Computed values

[rev-vdW-DF2] amorphous SiO2 surface model (OH coverage = 4.1 nm⁻²), band of the O-H stretch of hydrogen-bonded OH bonded to Si (the 2nd highest in wavenumber of 3 such; one mode per cell) at the reacting site after the step O-H* + SiMe3(NMe2) → O-SiMe2(NMe2)* + CH4, in-plane cell area of 1.5 nm² (remark: such values missed their lab check in r2SCAN+rVV10; one small patch, and a learned potential made the glass; the product may have lower forms): harmonic frequency = 3182 cm⁻¹
[PBEsol at r²SCAN's lattice] Si-I, In_Si-O_i, charge +1, Cs symmetry, local vibrational mode: the highest of 2, an asymmetric Si-O-Si stretch (remark: the structure may be metastable in r2SCAN): harmonic frequency calculated in the 64-atom host supercell with one k-point = 914 cm⁻¹
[r²SCAN+rVV10] NH2/NH-terminated β-Si3N4(0001) (6.0 NH2 nm⁻², 6.0 NH nm⁻²), band of the antisymmetric N-H stretch of weakly hydrogen-bonded NH2 bonded to Si (one mode per cell) at the reacting site before the step N-H* + SiH2I2 → N-SiH2I* + HI, in-plane cell area of 1.5 nm² (remark: such values missed their lab check in r2SCAN+rVV10): harmonic frequency = 3601 cm⁻¹, vibrational wavenumber in the harmonic approximation with hydrogen exchanged for deuterium = 2654 cm⁻¹
[r²SCAN] alpha-Al2O3 in R-3c, no. 167, Zr_Al-H_i, charge -1, C3 symmetry, local vibrational mode: the highest of 2, mainly a stretch of Zr-H: harmonic vibrational frequency = 2318 cm⁻¹, ω_harm (defect H → D) = 1651 cm⁻¹